rhombohedral carbon in R-3m, no. 166, phosphorus on a lattice site, 1.85% P-doped, under +0.5% (111) epitaxial strain by PBEsol => lattice constant a 2.528 Å, lattice constant c 6.214 Å, mean distance from the doped site to its 4 nearest neighbours 1.699 Å, change in volume per atom 1.109 %
monoclinic thorium tritelluride in P21/m, no. 11, two-dimensional structure, 1 ML by r2SCAN+D3(BJ) => energy of formation -1.1 eV per atom
tetragonal LiAlSi in P4/nmm, no. 129, (001) surface plane, film 6.6 angstroms in thickness by RPBE+D3 => surface energy 0.6 J/m²
MnP-type palladium monogermanide in Pnma, no. 62, (010) surface plane, film 7.1 angstroms in thickness by LDA => work function 4.8 eV